First-principles data

## AgCuY in C2/m, no. 12
MACE-MPA-0 (machine-learned potential) results
remark: without LO-TO splitting
highest zone-center phonon frequency: 199 cm⁻¹

## In<sub>7</sub>As<sub>2</sub>Sb<sub>5</sub> in R3m, no. 160
r2SCAN meta-GGA results
remark: without LO-TO splitting
highest zone-center phonon frequency: 208 cm⁻¹

## YCsTe<sub>2</sub> in R3m, no. 160
DFT (PBEsol) results
bulk modulus: 30 GPa

## Ca2PN3 in Cmc21
evGW@r²SCAN results
theoretical smallest direct gap: 4.498 eV

## Mo6RuCu in Pm-3
HSE06 hybrid DFT results
density of states within about 0.2 eV of the Fermi level: 0.833 states/eV per atom

## SnZn<sub>4</sub>Ge<sub>3</sub>N<sub>8</sub> in P1, no. 1
TM results
hole mass (harmonic mean over directions): 0.434 m_e

## Cs4SSe in P4/mmm
DD-RSH-CAM results
theoretical band gap: 3.75 eV

## Sr2SSe in P4/mmm
DFT (PBEsol) results
lowest optical phonon at the zone centre (negative if imaginary): 73.93 cm⁻¹
mean lattice thermal conductivity at 300 K: 8.084 W/(m K)
lattice thermal conductivity across the c axis at 300 K: 8.277 W/(m K)
lattice thermal conductivity along the c axis at 300 K: 7.697 W/(m K)
mean lattice thermal conductivity at 300 K with a single isotope of each element: 8.248 W/(m K)

## TiAu4Zn3 in P4/mmm
PET-OMAD-S (machine-learned potential) results
bulk modulus: 134 GPa

## Al3GaInN5 in Imm2, #44, lattice fixed to that of Sc3GaInN5
DFT (PBEsol) results
remark: without LO-TO splitting
highest zone-center phonon frequency: 609 cm⁻¹

## PbSn<sub>2</sub>SiO<sub>8</sub> in Cmm2, no. 35, cell parameters taken from Sn<sub>2</sub>GeSiO<sub>8</sub>
HISS results
theoretical band gap: 4.52 eV

## vanadium dichloride (VCl<sub>2</sub>) in C2/m, no. 12
DFT-LDA results
net magnetic moment: 0.00 μB per atom

## V<sub>2</sub>Cu<sub>2</sub>MgBaO<sub>8</sub> in P-3, no. 147
r²SCAN+D3(BJ)-ATM results
hole mass (harmonic mean over directions): 3.255 m_e

## Cu<sub>2</sub>SrO<sub>3</sub> in Pmmn, no. 59, -1.5% strain along [001], no Poisson relaxation
DFT (PBEsol) results
mean distance to the nearest neighbour: 2.002 Å
shortest distance from Sr to its first shell of neighbours: 2.596 Å
longest distance from Sr to its first shell of neighbours: 2.605 Å

## SnAlTe<sub>3</sub> in P-31m, no. 162, biaxially strained by +1% in the (0001) plane
r²SCAN+rVV10 results
energy relative to the unstrained cell: 2.207 meV/atom
mean in-plane stress, positive in tension: 1.072 GPa

## YSm<sub>2</sub>Mg in P4mm, no. 99
SevenNet-l3i5 (machine-learned potential) results
elastic constant C44: 20.79 GPa
Poisson's ratio (Hill average): 0.355
longitudinal speed of sound in a polycrystal: 3.320 km/s
transverse speed of sound in a polycrystal: 1.576 km/s
elastic Debye temperature: 168.3 K